Simulation summary

antifluorite dimagnesium carbide, interstitial Ni atom (Ni_i) / r²SCAN, against HSE06's band edges / distance of the deepest charge transition level from the closer band edge: 0.64 eV
CaAl2Br8 (C2/m), Be on Al's site / r²SCAN+rVV10, against HSE06's band edges / distance of the deepest charge transition level from the closer band edge: 1.42 eV / depth of the donor charge transition level from the CBM: 4.89 eV / acceptor CTL w.r.t. VBM: 1.42 eV / classical energy barrier to non-radiative capture at the defect: 1.35 eV / photon energy at the acceptor emission maximum: 2.57 eV
NiAs-type MgTe (P63/mmc), F on Te's site / a hydrogen-like model (on r²SCAN+rVV10's band mass) (remark: a hydrogen-like estimate) / distance of the deepest charge transition level from the closer band edge: 0.01 eV / fluorine donor binding energy: 0.01 eV
chalcopyrite CuGaTe2 (I-42d), Sb on Te's site / a hydrogen-like model (on r²SCAN+rVV10's band mass) (remark: a hydrogen-like estimate) / distance of the deepest charge transition level from the closer band edge: 0.03 eV / E_A − E_V of the dopant: 0.03 eV
Sr2Al2O5 (Ima2), Na incorporated on the Al sublattice (Na_Al) / r²SCAN, against HSE06's band edges / distance of the deepest charge transition level from the closer band edge: 1.61 eV
Cu2ZnSiTe2Se2 (C2), As incorporated on the Se sublattice (As_Se) / r²SCAN, against HSE06's band edges / distance of the deepest charge transition level from the closer band edge: 0.16 eV / acceptor CTL w.r.t. VBM: 0.16 eV / classical energy barrier to non-radiative capture at the defect: 4.09 eV / photon energy at the acceptor emission maximum: 1.11 eV
Zn2WO4 (C2/c), Sb incorporated on the W sublattice (Sb_W) / r²SCAN, against HSE06's band edges / distance of the deepest charge transition level from the closer band edge: 0.38 eV
ScSb3Te6 (R-3m), Si incorporated on the Te sublattice (Si_Te) / r²SCAN+rVV10, against HSE06's band edges / distance of the deepest charge transition level from the closer band edge: 0.13 eV
delafossite copper aluminum oxide (R-3m), interstitial Fe atom (Fe_i) / r²SCAN, against HSE06's band edges / distance of the deepest charge transition level from the closer band edge: 0.87 eV
Ca4Bi2O (I4/mmm), interstitial H / r²SCAN+rVV10, against HSE06's band edges / distance of the deepest charge transition level from the closer band edge: 0.32 eV / depth of the donor charge transition level from the CBM: 1.10 eV / acceptor CTL w.r.t. VBM: 0.32 eV / formation energy of H_i⁺ at the VBM: 1.34 eV
thortveitite-type indium disilicate, interstitial Cu atom (Cu_i) / r²SCAN, against HSE06's band edges / distance of the deepest charge transition level from the closer band edge: 1.80 eV
barium metasilicate (BaSiO3) (R-3m), Mg incorporated on the Si sublattice (Mg_Si) / r²SCAN, against HSE06's band edges / distance of the deepest charge transition level from the closer band edge: 1.41 eV
Na3TlAg2O6 (C2/m), interstitial H atom (H_i) / r²SCAN+rVV10, against HSE06's band edges / distance of the deepest charge transition level from the closer band edge: 0.71 eV / depth of the donor charge transition level from the CBM: 0.71 eV / formation energy of H_i⁺ at the VBM: -1.59 eV
Y6MoO12 (R-3), Zr incorporated on the Mo sublattice (Zr_Mo) / r²SCAN, against HSE06's band edges / distance of the deepest charge transition level from the closer band edge: 1.04 eV
InTa7O19 (P-6c2), interstitial Co atom (Co_i) / r²SCAN, against HSE06's band edges / distance of the deepest charge transition level from the closer band edge: 1.71 eV
cotunnite-type stannous chloride, interstitial H atom (H_i) / r²SCAN+rVV10, against HSE06's band edges / distance of the deepest charge transition level from the closer band edge: 1.81 eV / depth of the donor charge transition level from the CBM: 1.81 eV / acceptor CTL w.r.t. VBM: 2.09 eV / formation energy of H_i⁺ at the VBM: -0.38 eV
ZnAlPSe (R3m), Cu on Al's site / r²SCAN, against HSE06's band edges / distance of the deepest charge transition level from the closer band edge: 1.27 eV
Mg3Te2Se (Cc), interstitial H atom (H_i) / r²SCAN+rVV10, against HSE06's band edges / distance of the deepest charge transition level from the closer band edge: 1.40 eV / depth of the donor charge transition level from the CBM: 1.81 eV / acceptor CTL w.r.t. VBM: 1.40 eV / formation energy of H_i⁺ at the VBM: 0.62 eV
Sr3MoO6 (R-3), vacant O site (Va_O) / r²SCAN, against HSE06's band edges / distance of the deepest charge transition level from the closer band edge: 1.44 eV
Sn3GeO8 (Immm), interstitial Au atom (Au_i) / r²SCAN, against HSE06's band edges / distance of the deepest charge transition level from the closer band edge: 1.04 eV
t-lanthanum vanadate, K incorporated on the La sublattice (K_La) / r²SCAN, against HSE06's band edges / distance of the deepest charge transition level from the closer band edge: 1.35 eV / defect luminescence band maximum: 2.63 eV / classical energy barrier to non-radiative capture at the defect: 2.84 eV
sodium yttrium bromide (Na3YBr6) (P21/c), interstitial H atom (H_i) / r²SCAN+rVV10, against HSE06's band edges / distance of the deepest charge transition level from the closer band edge: 2.58 eV / depth of the donor charge transition level from the CBM: 2.58 eV / acceptor CTL w.r.t. VBM: 2.97 eV / formation energy of H_i⁺ at the VBM: -0.61 eV
2H-tungsten diselenide (P63/mmc), P incorporated on the Se sublattice (P_Se) / a hydrogen-like model (on r²SCAN+rVV10's band mass) (remark: a hydrogen-like estimate) / distance of the deepest charge transition level from the closer band edge: 0.09 eV / P acceptor level above the valence band maximum: 0.09 eV
BiSeCl (Pnma), interstitial H / r²SCAN+rVV10, against HSE06's band edges / distance of the deepest charge transition level from the closer band edge: 0.30 eV / depth of the donor charge transition level from the CBM: 0.30 eV / acceptor CTL w.r.t. VBM: 2.23 eV / formation energy of H_i⁺ at the VBM: -0.30 eV